Within rev-vdW-DF2//r2SCAN+rVV10, the reaction O-H* + MoCl5 → O-MoCl4* + HCl at a full inhibitor layer of pinacolborane (bound by HBpin + H* → BC6H12O2* + H2; 2.8 per nm²), less one molecule per cell, on amorphous SiO2 with 4.1 OH/nm² (surface cell area 1.45 nm²) (remark: not checked against measurements; one patch of a glass that a learned potential made; the slab has a lower form) is found to have an energy of the transition state with respect to the separated reactants of 0.43 eV, a surface reaction barrier starting from the adsorbed state of 1.10 eV, an inhibitor-induced shift in transition-state energy (inhibited minus uninhibited surface, each at its best site) of 0.74 eV, an adsorbed-product state energy with respect to the isolated reactants of 0.06 eV and an overall energy change of reaction from isolated reactants to isolated products of 0.41 eV.